DFT results

compound & symmetry & system & functional & remark & result & measured \\
\hline
Y4AsTe3(100) surface & I4/mmm & film thickness 6.0 Å & r2SCAN & - & mean distance to the nearest neighbour 2.960 Å; distance between the film's outermost nuclei 3.901 Å; shortest distance between two atoms 2.784 Å & - \\
Al2GeS & I-42d & - & rSCAN & doubtful: it includes the strain energy of another functional's geometry & formation energy -0.52 eV/atom & - \\
Ni3Ir3GeSi5 & Pmm2 & - & PBEsol & - & density of states within about 0.4 eV of the Fermi level 0.310 states/eV per atom & - \\
CsBr2(110) surface & I4/mmm & film thickness 6.9 Å & PBEsol & - & electron affinity 3.43 eV & - \\
ordered Mg0.5Zn0.5O & Cmmm & - & DSH & - & calculated widest gap near the Fermi level 5.116 eV; calculated gap between filled and empty levels 5.116 eV & Mg0.5Zn0.5O (alloy): band gap 4.5 eV (film) \\
ordered In0.875Ga0.125S & Cm & - & rev-vdW-DF2 & - & electron effective mass 0.13 m_e & - \\
ordered MoS1.5Te0.5 & - & vanadium at the Mo position (next to 4 S and 2 Te) in a sheet, substitution level 1/12 & HISS & - & net spin moment of the cell 1 μB; largest spin moment on one atom 1.410 μB & - \\
AgCu2GaS4 & I-42m & Sn substituting for Ga, 1 in 4 & r2SCAN+SOC & - & density of states within about 0.4 eV of the Fermi level 0.596 states/eV per atom & - \\
Zr2TiN & P63/mmc & (10-10) surface, 11.0 Å film & HISS & - & density of states within about 0.2 eV of the Fermi level 0.496 states/eV per atom & - \\
Ga2MoTi3 & P4/mmm & - & PBEsol & - & bulk modulus 143 GPa & - \\
GaCuMn & P6_3/mmc & - & SevenNet-0 (machine-learned potential) & - & shear modulus (Hill average) 38.42 GPa; Young's modulus (Hill average) 100.1 GPa; elastic constant C11 152.1 GPa; elastic constant C12 71.65 GPa; elastic constant C13 38.39 GPa; elastic constant C33 159.8 GPa & - \\
GaLaCaSi & Amm2 & Ge at the Si position (GeSi), substitution level 1/7 & r2SCAN & - & lattice constant a 4.102 Å; lattice constant b 4.560 Å; lattice constant c 11.15 Å; mean distance from the doped site to its 2 nearest neighbours 2.624 Å; change in volume per atom 0.258 % & - \\